| Crystal | System | Functional | Remark | log10 k (s⁻¹) for barrier crossing from the adsorbed state, 300 °C | log10 k (s⁻¹) for barrier crossing from the adsorbed state, 400 °C |
|---|---|---|---|---|---|
| hydroxylated (101) surface of α-cristobalite SiO2, 4.9 OH nm⁻², all single silanols | reaction O-Sb(NMe2)2* + H2S → O-Sb(NMe2)(SH)* + HNMe2 (co-reactant's ligand exchange; following O-H* + Sb(NMe2)3 → O-Sb(NMe2)2* + HNMe2; the grafted Sb is bonded to one O of the surface), 1.63 nm² simulation cell | transition-state theory on r2SCAN+rVV10 | this method missed its lab check on barriers | 9.6 | 9.9 |